{"formula": "ordered In0.25Ga1.75O3", "sg": "P-1", "xc": "HSE", "V/N [Å3/atom]": 11}
{"formula": "BaSrSi4", "sg": "Pnma", "xc": "HSEsol", "V/N [Å3/atom]": 26}
{"formula": "Li4(C6H4BO3)(C6H4O3N)3·4H2O", "sg": "P1", "xc": "r2SCAN+D4", "V/N [Å3/atom]": 9}
{"formula": "In4 Sb3 Te1", "sg": "P3m1", "xc": "r2SCAN+rVV10", "V/N [Å3/atom]": 35}
{"formula": "TiH6C2P2O6", "sg": "P6_3", "xc": "r2SCAN+rVV10", "V/N [Å3/atom]": 12}
{"formula": "Lu1 Ni3", "sg": "Pm-3m", "xc": "r²SCAN", "V/N [Å3/atom]": 13}
{"formula": "YB3O6 (yttrium metaborate)", "sg": "P2_1/c", "xc": "r2SCAN+rVV10", "V/N [Å3/atom]": 10}
{"formula": "B1 Pd24 Y8", "sg": "Pm-3m", "xc": "r²SCAN", "V/N [Å3/atom]": 17}
{"formula": "Ce1 Sb2 Th1", "sg": "R-3m", "xc": "r²SCAN", "V/N [Å3/atom]": 33}
{"formula": "Hf3RhB5", "sg": "Cmcm", "xc": "r²SCAN", "V/N [Å3/atom]": 11}
{"formula": "Cd2 I1 Sb1", "sg": "I-42d", "xc": "r2SCAN+rVV10", "V/N [Å3/atom]": 37}
{"formula": "Na3 Nb4 O8", "sg": "P-6m2", "xc": "r²SCAN", "V/N [Å3/atom]": 12}